Computed values

At the PBE0-D3(BJ)/SMD//B3LYP-D4 level, the aqueous cleavage of the Si-Si bond of SiH(SiH3)(OH)-SiH3 (a cluster model of silicon) by H3PO4 (3 further explicit waters, etchant at 1 mol/L, direct path with no adduct) (remark: this method missed its lab check) shows a Gibbs energy barrier at 25 °C (largest rise from the reactants or any minimum reached first) of 106.0 kJ/mol and a log10 of the Eyring rate per bond in s⁻¹ (25 °C, 1 mol/L of etchant) of -5.8.